{"compound": "trigonal PdPtTe2Se2", "space_group": "#156", "method": "DFT-PBE", "D(E) averaged from about 0.4 eV below to about 0.4 eV above E_F [states/eV per atom]": 0.384}
{"compound": "δ-AuSn", "system": "Zn incorporated on the Sn sublattice (Zn_{Sn}), 1 in every 16 substituted", "method": "DFT-PBE", "D(E) averaged from about 0.4 eV below to about 0.4 eV above E_F [states/eV per atom]": 0.344}
{"compound": "hexagonal ordered Ta0.5Nb0.5C", "space_group": "#187", "system": "neutral vacant Nb site (Va_{Nb}), 36 atoms/cell", "method": "DFT-PBEsol", "D(E) averaged from about 0.4 eV below to about 0.4 eV above E_F [states/eV per atom]": 0.590}
{"compound": "monoclinic Pd2Ni2SiGe3", "space_group": "#6", "method": "DFT-PBEsol", "D(E) averaged from about 0.4 eV below to about 0.4 eV above E_F [states/eV per atom]": 0.329}
{"compound": "tetragonal LaIrSi3", "space_group": "#107", "system": "neutral O in an interstitial position (O_{i}), 25 atoms/cell", "method": "DFT-r2SCAN", "D(E) averaged from about 0.4 eV below to about 0.4 eV above E_F [states/eV per atom]": 0.278}
{"compound": "bct In", "system": "substitutional Ga impurity (Ga_{In}), x_Ga = 12.5%", "method": "PBEsol+SOC", "remark": "doubtful: the k-mesh, or the interpolation on it, may be too coarse", "D(E) averaged from about 0.4 eV below to about 0.4 eV above E_F [states/eV per atom]": 0.493}
{"compound": "rhombohedral ZnAl3C3", "space_group": "#160", "system": "Cd incorporated on the Zn sublattice (Cd_{Zn}), x_Cd = 14.3%", "method": "DFT-PBE", "remark": "doubtful", "D(E) averaged from about 0.4 eV below to about 0.4 eV above E_F [states/eV per atom]": 0.389}
{"compound": "fluorite-type PtAl2", "space_group": "#225", "method": "SCAN", "D(E) averaged from about 0.4 eV below to about 0.4 eV above E_F [states/eV per atom]": 0.377}
{"compound": "Ti2WMoAl12", "space_group": "I4/mmm", "method": "DFT-PBEsol", "D(E) averaged from about 0.4 eV below to about 0.4 eV above E_F [states/eV per atom]": 0.346}
{"compound": "Ti5Nb2N7", "space_group": "C2/m", "method": "DFT-r2SCAN", "D(E) averaged from about 0.4 eV below to about 0.4 eV above E_F [states/eV per atom]": 0.426}
{"compound": "orthorhombic TiSi", "space_group": "#65", "system": "As incorporated on the Si sublattice (As_{Si}), biaxial ε_∥ = +0.8% on (010), doping level 1/16", "method": "DFT-PBEsol", "D(E) averaged from about 0.4 eV below to about 0.4 eV above E_F [states/eV per atom]": 0.612}
{"compound": "pyrite-type RhTe2", "system": "P incorporated on the Te sublattice (P_{Te}), 1 in every 16 substituted", "method": "DFT-r2SCAN", "D(E) averaged from about 0.4 eV below to about 0.4 eV above E_F [states/eV per atom]": 0.576}
{"compound": "trigonal Ag2CdTiO4", "space_group": "#164", "method": "DFT-PBE", "D(E) averaged from about 0.4 eV below to about 0.4 eV above E_F [states/eV per atom]": 0.709}
{"compound": "β-Co", "system": "substitutional Pt impurity (Pt_{Co}), 1 in every 27 substituted", "method": "DFT-PBEsol", "D(E) averaged from about 0.4 eV below to about 0.4 eV above E_F [states/eV per atom]": 1.130, "spin polarization near the Fermi level [%]": -61.07, "net μ_spin per cell [Bohr magnetons]": 42.9, "highest spin moment of any atom [Bohr magnetons]": 1.671}
{"compound": "hexagonal TaP", "space_group": "#187", "system": "Te incorporated on the P sublattice (Te_{P}), doped with 25% tellurium and biaxially strained by -1.2% in the (0001) plane", "method": "DFT-PBE", "D(E) averaged from about 0.4 eV below to about 0.4 eV above E_F [states/eV per atom]": 0.340}
{"compound": "hexagonal SrCuSb", "space_group": "#194", "system": "Ge incorporated on the Sb sublattice (Ge_{Sb}), 1 in every 8 substituted", "method": "DFT-PBEsol", "D(E) averaged from about 0.4 eV below to about 0.4 eV above E_F [states/eV per atom]": 0.154}
{"compound": "IrPdGe", "space_group": "P4/nmm", "method": "DFT-PBE", "D(E) averaged from about 0.4 eV below to about 0.4 eV above E_F [states/eV per atom]": 0.676}
{"compound": "cubic CaTaFe4", "space_group": "#216", "method": "DFT-PBEsol", "D(E) averaged from about 0.4 eV below to about 0.4 eV above E_F [states/eV per atom]": 0.826, "spin polarization near the Fermi level [%]": -1.17, "highest spin moment of any atom [Bohr magnetons]": 1.692}
{"compound": "tetragonal ordered Hf0.875Zr0.125C", "space_group": "#123", "method": "DFT-PBE", "D(E) averaged from about 0.4 eV below to about 0.4 eV above E_F [states/eV per atom]": 0.145}
{"compound": "trigonal HfSTe", "space_group": "#156", "method": "PBE+D3(BJ)", "D(E) averaged from about 0.4 eV below to about 0.4 eV above E_F [states/eV per atom]": 0.222}
{"compound": "Au4In3Sn", "space_group": "Pmm2", "system": "Ag substituting for Au (next to 2 Au, 3 In and 4 Sn), 25% Ag", "method": "SCAN", "D(E) averaged from about 0.4 eV below to about 0.4 eV above E_F [states/eV per atom]": 0.303}
{"compound": "rhombohedral Ca3La3Pb2", "space_group": "#166", "system": "neutral vacant La site (Va_{La}), 32 atoms/cell", "method": "DFT-r2SCAN", "D(E) averaged from about 0.4 eV below to about 0.4 eV above E_F [states/eV per atom]": 0.756}
{"compound": "tetragonal Pt2CuAl", "space_group": "#123", "system": "Ge incorporated on the Al sublattice (Ge_{Al}), 1 in every 8 substituted", "method": "BLYP", "D(E) averaged from about 0.4 eV below to about 0.4 eV above E_F [states/eV per atom]": 0.204}
{"compound": "triclinic ordered Sn0.25Ge0.375Si0.375", "space_group": "#1", "system": "Ga incorporated on the Si sublattice (Ga_{Si}) (site 4 of 6), 1 in every 12 substituted", "method": "DFT-PBE", "D(E) averaged from about 0.4 eV below to about 0.4 eV above E_F [states/eV per atom]": 0.117}
{"compound": "La2PtZnGe2", "space_group": "P-6m2", "system": "neutral La vacancy, 24-atom cell", "method": "DFT-PBEsol", "D(E) averaged from about 0.4 eV below to about 0.4 eV above E_F [states/eV per atom]": 0.635}
{"compound": "monoclinic W2MoGeSi5", "space_group": "#8", "method": "AM05", "D(E) averaged from about 0.4 eV below to about 0.4 eV above E_F [states/eV per atom]": 0.140}
{"compound": "hexagonal CaCu5", "space_group": "#191", "system": "neutral Cu interstitial (Cu_{i}), 36 atoms/cell", "method": "DFT-PBE", "D(E) averaged from about 0.4 eV below to about 0.4 eV above E_F [states/eV per atom]": 0.403}
{"compound": "BaNbS3", "space_group": "P63/mmc", "method": "DFT-PBEsol", "remark": "doubtful: the average over energy may be far from the value at the Fermi level itself, and can even change the other way", "D(E) averaged from about 0.4 eV below to about 0.4 eV above E_F [states/eV per atom]": 0.413}
{"compound": "TiMoSe4", "space_group": "Pmma", "method": "DFT (LDA)", "D(E) averaged from about 0.4 eV below to about 0.4 eV above E_F [states/eV per atom]": 0.622}
{"compound": "hexagonal YC6", "space_group": "#194", "system": "neutral C interstitial (C_{i}), 42 atoms/cell", "method": "DFT-PBEsol", "D(E) averaged from about 0.4 eV below to about 0.4 eV above E_F [states/eV per atom]": 0.202}
{"compound": "hexagonal ZrN", "space_group": "#194", "system": "neutral vacant Zr site (Va_{Zr}), 36 atoms/cell", "method": "DFT-PBEsol", "D(E) averaged from about 0.4 eV below to about 0.4 eV above E_F [states/eV per atom]": 0.276}
{"compound": "orthorhombic TaNbCN", "space_group": "#25", "system": "neutral H in an interstitial position (H_{i}), 32 atoms/cell", "method": "DFT-r2SCAN", "D(E) averaged from about 0.4 eV below to about 0.4 eV above E_F [states/eV per atom]": 0.447}